First-principles data

## B3 AlP(110) surface, d_slab = 11.7 Å
LDA results
ionization potential: 6.07 eV

## Mg₂NCl [R-3m, #166], neutral Mg monovacancy (V_Mg), supercell of 28 atoms
PBE+D3(BJ) results
calculated largest eigenvalue gap in the neighborhood of the Fermi level: 2.493 eV
calculated HOMO-LUMO gap: 0.185 eV

## Ga2AlAs3 [Imm2], (010) surface, 12.1 Å film
HSE06@PBE results
electron affinity: 3.92 eV

## GeSb₂S₂Te₂ [R3m, #160]
rev-vdW-DF2 results
m_e*: 0.19 m0

## AuAg₉In₂ [P4/mmm, #123]
PBEsol results
density of states N(E) averaged over approximately E_F ± 0.4 eV: 0.285 states/eV per atom

## ordered In₀.₅Ga₀.₅Te [R-3m, #166], Pb incorporated on the In sublattice (Pb_In), substitution level 1/7
PBEsol results
density of states N(E) averaged over approximately E_F ± 0.4 eV: 0.384 states/eV per atom

## ordered Mg₀.₅Hg₁.₅SO [P3m1, #156]
PBEsol results
ρ_calc: 7.569 g/cm3
mean nearest-neighbour (NN) spacing: 2.285 Å
a: 3.755 Å
c-axis length: 12.98 Å
average distance from O to the nearest atom: 2.201 Å
average distance from S to the nearest atom: 2.479 Å

## AlVC₂(10-10) surface [P6₃mc, #186], d_slab = 8.5 Å
PBEsol results
mean nearest-neighbour (NN) spacing: 1.929 Å
z_max − z_min of the slab's atomic positions: 7.313 Å
shortest interatomic distance: 1.850 Å

## TaVNbWO8 [Imm2]
PBEsol results
density of states N(E) averaged over approximately E_F ± 0.4 eV: 0.360 states/eV per atom

## monoclinic ZrO2 [P21/c], (010) surface, 10.4 Å film
PBE0@PBE results
ionization potential: 5.16 eV

## ordered Al₀.₅Ga₀.₅P [P-4m2, #115]
PBE+D4 results
cell volume per atom: 20.2 Å³ per atom

## Hf3ZrPt4Ge4 [P-43m]
r2SCAN results
remark: doubtful: it includes the strain energy of another functional's geometry
alloy formation enthalpy from the F-43m parent compounds ZrPtGe and HfPtGe: -0.206 meV/atom